DFT results

Formula; Space group; Method; Fe orbital moment for magnetization along the c axis [μ_B]; m_orb(Fe) for M ∥ a [μ_B]
BaYFe2O5; P4/mmm, tetragonal; r2SCAN + spin-orbit coupling; 0.012; 0.038